Simulation summary

Calculations on Nb₂FeSr₃O₉ [#164] with PET-OMat-S (machine-learned potential) yield an elastic stiffness coefficient c44 of 66.57 GPa, a Poisson's ratio νH in the Hill approximation of 0.156, an aggregate compressional wave velocity VP of 5.623 km s⁻¹, a transverse sound velocity vt of the polycrystalline aggregate of 3.590 km s⁻¹ and a Debye temperature ΘD from the average sound velocity of 497.0 K.
Calculations on Pt2Zn4InSi [P-6m2] with PET-OMAD-S (machine-learned potential) yield an elastic stiffness coefficient c44 of 15.07 GPa, a Poisson's ratio νH in the Hill approximation of 0.407, an aggregate compressional wave velocity VP of 3.963 km s⁻¹, a transverse sound velocity vt of the polycrystalline aggregate of 1.571 km s⁻¹ and a Debye temperature ΘD from the average sound velocity of 209.7 K.
Calculations on Al₃Co₃Ti₂ [#99] with MACE-MPA-0 (machine-learned potential) yield an elastic stiffness coefficient c44 of 84.02 GPa, a Poisson's ratio νH in the Hill approximation of 0.288, an aggregate compressional wave velocity VP of 6.493 km s⁻¹, a transverse sound velocity vt of the polycrystalline aggregate of 3.541 km s⁻¹ and a Debye temperature ΘD from the average sound velocity of 494.4 K.
Calculations on NbAl3 [Pm-3m] with DFT (PBEsol) yield an elastic stiffness coefficient c44 of 99.26 GPa, a Poisson's ratio νH in the Hill approximation of 0.274, an aggregate compressional wave velocity VP of 6.931 km s⁻¹, a transverse sound velocity vt of the polycrystalline aggregate of 3.868 km s⁻¹ and a Debye temperature ΘD from the average sound velocity of 513.1 K.
Calculations on NiLaO₆Cl [#149] with HSE06 hybrid DFT (remark: not the ground state) yield an elastic stiffness coefficient c44 of 58.71 GPa, a maximum atom-resolved spin moment of 1.712 Bohr magnetons, a Poisson's ratio νH in the Hill approximation of 0.326, an aggregate compressional wave velocity VP of 6.645 km s⁻¹, a transverse sound velocity vt of the polycrystalline aggregate of 3.374 km s⁻¹ and a Debye temperature ΘD from the average sound velocity of 494.9 K.
With r2SCAN meta-GGA, we obtain for Zn₄CoNb₅ [#123] (on the lattice of Hf5CoZn4) an elastic stiffness coefficient c44 of 75.71 GPa and a maximum atom-resolved spin moment of 1.885 Bohr magnetons.
Calculations on Ta₂PbBaO₆ [#123] with MACE-MPA-0 (machine-learned potential) yield an elastic stiffness coefficient c44 of 50.99 GPa, a Poisson's ratio νH in the Hill approximation of 0.327, an aggregate compressional wave velocity VP of 5.219 km s⁻¹, a transverse sound velocity vt of the polycrystalline aggregate of 2.645 km s⁻¹ and a Debye temperature ΘD from the average sound velocity of 366.5 K.
With PET-OMat-S (machine-learned potential), we obtain for Cs3K2AuAs2 [R-3m] an elastic stiffness coefficient c44 of 5.45 GPa, a Poisson's ratio νH in the Hill approximation of 0.291, an aggregate compressional wave velocity VP of 2.403 km s⁻¹, a transverse sound velocity vt of the polycrystalline aggregate of 1.304 km s⁻¹ and a Debye temperature ΘD from the average sound velocity of 128.8 K.
Calculations on Os₂NpSi₂ [#139] with MACE-MPA-0 (machine-learned potential) yield an elastic stiffness coefficient c44 of 61.11 GPa, a Poisson's ratio νH in the Hill approximation of 0.315, an aggregate compressional wave velocity VP of 4.436 km s⁻¹, a transverse sound velocity vt of the polycrystalline aggregate of 2.304 km s⁻¹ and a Debye temperature ΘD from the average sound velocity of 298.6 K.
With MACE-MPA-0 (machine-learned potential), we obtain for Pt₅W [#123] (on the lattice of CrPt5) an elastic stiffness coefficient c44 of 99.48 GPa, a Poisson's ratio νH in the Hill approximation of 0.372, an aggregate compressional wave velocity VP of 4.535 km s⁻¹, a transverse sound velocity vt of the polycrystalline aggregate of 2.050 km s⁻¹ and a Debye temperature ΘD from the average sound velocity of 278.2 K.
Calculations on CuGeP₂ [#122] with SevenNet-l3i5 (machine-learned potential) yield an elastic stiffness coefficient c44 of 34.70 GPa, a Poisson's ratio νH in the Hill approximation of 0.376, an aggregate compressional wave velocity VP of 5.387 km s⁻¹, a transverse sound velocity vt of the polycrystalline aggregate of 2.406 km s⁻¹ and a Debye temperature ΘD from the average sound velocity of 302.0 K.
With SevenNet-0 (machine-learned potential), we obtain for IrYF6 [R-3] an elastic stiffness coefficient c44 of 18.76 GPa, a Poisson's ratio νH in the Hill approximation of 0.239, an aggregate compressional wave velocity VP of 2.481 km s⁻¹, a transverse sound velocity vt of the polycrystalline aggregate of 1.453 km s⁻¹ and a Debye temperature ΘD from the average sound velocity of 190.3 K.
Calculations on In₃PdRh₂Y₃ [#189] with PET-OMAD-S (machine-learned potential) yield an elastic stiffness coefficient c44 of 46.80 GPa, a Poisson's ratio νH in the Hill approximation of 0.361, an aggregate compressional wave velocity VP of 4.107 km s⁻¹, a transverse sound velocity vt of the polycrystalline aggregate of 1.913 km s⁻¹ and a Debye temperature ΘD from the average sound velocity of 233.6 K.
With PBEsol+SOC, we obtain for HfAgZn2 [Fm-3m] (on the lattice of LaAgZn2) an elastic stiffness coefficient c44 of 20.07 GPa, a Poisson's ratio νH in the Hill approximation of 0.330, an aggregate compressional wave velocity VP of 2.393 km s⁻¹, a transverse sound velocity vt of the polycrystalline aggregate of 1.205 km s⁻¹ and a Debye temperature ΘD from the average sound velocity of 148.6 K.
With MACE-MPA-0 (machine-learned potential), we obtain for Nb₄B₂SnSe [#187] an elastic stiffness coefficient c44 of 84.41 GPa, a Poisson's ratio νH in the Hill approximation of 0.263, an aggregate compressional wave velocity VP of 5.668 km s⁻¹, a transverse sound velocity vt of the polycrystalline aggregate of 3.216 km s⁻¹ and a Debye temperature ΘD from the average sound velocity of 424.9 K.
Calculations on Ni₄Hf₃ [#139] with MACE-MPA-0 (machine-learned potential) yield an elastic stiffness coefficient c44 of 62.00 GPa, a Poisson's ratio νH in the Hill approximation of 0.304, an aggregate compressional wave velocity VP of 4.138 km s⁻¹, a transverse sound velocity vt of the polycrystalline aggregate of 2.195 km s⁻¹ and a Debye temperature ΘD from the average sound velocity of 292.5 K.
With MACE-MPA-0 (machine-learned potential), we obtain for NbTa₅ [#164] an elastic stiffness coefficient c44 of 33.64 GPa, a Poisson's ratio νH in the Hill approximation of 0.422, an aggregate compressional wave velocity VP of 3.951 km s⁻¹, a transverse sound velocity vt of the polycrystalline aggregate of 1.450 km s⁻¹ and a Debye temperature ΘD from the average sound velocity of 186.0 K.
With r2SCAN meta-GGA, we obtain for Al₆Ni₂Co₃Rh [#139] (remark: doubtful) an elastic stiffness coefficient c44 of 144.3 GPa, a Poisson's ratio νH in the Hill approximation of 0.243, an aggregate compressional wave velocity VP of 7.072 km s⁻¹, a transverse sound velocity vt of the polycrystalline aggregate of 4.121 km s⁻¹ and a Debye temperature ΘD from the average sound velocity of 595.7 K.
Calculations on CaLaMg [I4mm] with SevenNet-l3i5 (machine-learned potential) yield an elastic stiffness coefficient c44 of 14.20 GPa, a Poisson's ratio νH in the Hill approximation of 0.332, an aggregate compressional wave velocity VP of 3.520 km s⁻¹, a transverse sound velocity vt of the polycrystalline aggregate of 1.763 km s⁻¹ and a Debye temperature ΘD from the average sound velocity of 180.7 K.
Calculations on In₄NAs₃ [#156] with PET-OMat-S (machine-learned potential) yield an elastic stiffness coefficient c44 of 21.75 GPa, a Poisson's ratio νH in the Hill approximation of 0.310, a theoretical Vickers hardness (Hv, empirical model) of 3.594 GPa, an aggregate compressional wave velocity VP of 3.939 km s⁻¹, a transverse sound velocity vt of the polycrystalline aggregate of 2.068 km s⁻¹ and a Debye temperature ΘD from the average sound velocity of 232.3 K.
With PET-OMAD-S (machine-learned potential), we obtain for AlPd₆Mg [#123] an elastic stiffness coefficient c44 of 79.42 GPa, a Poisson's ratio νH in the Hill approximation of 0.377, an aggregate compressional wave velocity VP of 4.604 km s⁻¹, a transverse sound velocity vt of the polycrystalline aggregate of 2.045 km s⁻¹ and a Debye temperature ΘD from the average sound velocity of 281.3 K.
Calculations on Cd4GeTe5 [R-3m] with SevenNet-l3i5 (machine-learned potential) yield an elastic stiffness coefficient c44 of 20.15 GPa, a Poisson's ratio νH in the Hill approximation of 0.322, an aggregate compressional wave velocity VP of 3.305 km s⁻¹, a transverse sound velocity vt of the polycrystalline aggregate of 1.694 km s⁻¹ and a Debye temperature ΘD from the average sound velocity of 184.9 K.
Calculations on YGeTaO₆ [#163] (on the lattice of YTiTaO6) with SevenNet-l3i5 (machine-learned potential) yield an elastic stiffness coefficient c44 of 65.44 GPa, a Poisson's ratio νH in the Hill approximation of 0.295, an aggregate compressional wave velocity VP of 6.007 km s⁻¹, a transverse sound velocity vt of the polycrystalline aggregate of 3.240 km s⁻¹ and a Debye temperature ΘD from the average sound velocity of 460.6 K.
With PET-OMat-S (machine-learned potential), we obtain for BiNi₃ [#139] an elastic stiffness coefficient c44 of 40.15 GPa, a Poisson's ratio νH in the Hill approximation of 0.387, an aggregate compressional wave velocity VP of 4.082 km s⁻¹, a transverse sound velocity vt of the polycrystalline aggregate of 1.752 km s⁻¹ and a Debye temperature ΘD from the average sound velocity of 244.7 K.